Computed values

[HSE06] o-hafnium(IV) oxide in Pca2_1, No. 29, La atom occupying a Hf lattice site, charge 0, spin 1/2, about C1 symmetry, nucleus: Hf with 7 O at 2.04 to 2.25 Å, 3.13 Å from the atom with the most spin (remark: a lower, rearranged state exists; the electron may be partly the host's own; the isotropic part lacks core polarization): principal ¹⁷⁷Hf hyperfine value (smallest in size) = -6.37 MHz, principal ¹⁷⁷Hf hyperfine value (middle in size) = -6.52 MHz, principal ¹⁷⁷Hf hyperfine value (largest in size) = -7.33 MHz